First-principles data

Crystal & Symmetry & Theory & Result \\
\hline
KEu(SeO₃)₂ & C2/c & HSE06 & computed smallest valence-to-conduction band separation at the same k-point 2.43 eV \\
TiNiRhAu & Pmmm & r2SCAN & volume 14 Å³ per atom \\
Y₂Ni₄ZnAs₃ & P4̄m2 & r2SCAN & volume 16 Å³ per atom \\
Sr₆IrN & C2/m & r2SCAN+rVV10 & elastic stiffness C46 -2.7 GPa \\
CeRhSn₂ & Cmcm & r2SCAN & PDOS(E_F) of cerium 5d orbitals per eV per atom of Ce 0.45; PDOS(E_F) of cerium 4f orbitals per eV per atom of Ce 0.62; PDOS(E_F) of rhodium 4d orbitals per eV per atom of Rh 0.34; PDOS(E_F) of tin 5s orbitals per eV per atom of Sn 0.027; PDOS(E_F) of tin 5p orbitals per eV per atom of Sn 0.23 \\
MnC₄N₆ & P4₂/mnm & r2SCAN & net spin moment 0.0 μ_B/atom \\
LiAg₂ZnCl₆ & P1 & r2SCAN & reflectance (λ = 450 nm) 6 %; reflectance (λ = 550 nm) 10 %; reflectance (λ = 633 nm) 13 %; reflectance (λ = 650 nm) 13 % \\
C₁₁H₁₁CuNO₇ & P1̄ & r2SCAN+rVV10 & modulus of rigidity 10.0 GPa; Young's modulus E 26.1 GPa; Poisson's coefficient ν 0.31; calculated density 1.94 g/cc; B 16.5 GPa; universal anisotropy index (5G_V/G_R + K_V/K_R − 6) 4.2 \\
C₅H₆N₂O₄ & P1̄ & r2SCAN+rVV10 & electron m* at 2° relative to the a axis 1.3 m_e; electron effective mass at 13° from c* 16 m_e \\
LaScHfPt₂ & I4̄m2 & r2SCAN & formation energy -1.1 eV per atom \\
K₃WO₃F₃ & R3 & r2SCAN & formation energy relative to the convex hull 0.0 meV/atom; E_coh 4.93 eV per atom; calculated density 3.95 g/cc; formation energy with SOC -2.754 eV per atom \\
La₈Zn₂Al & C2/m & r2SCAN & plasma frequency 2.50 eV; root-mean-square Fermi velocity 2.80 ×10⁵ m/s; resistivity–mean free path product (ρλ) 23.4 ×10⁻¹⁶ Ω m²; lowest free-carrier plasma energy 2.30 eV; largest principal plasma frequency 2.80 eV; product of bulk resistivity and mean free path (ρ_0λ) along the optimal axis 19.6 ×10⁻¹⁶ Ω m² \\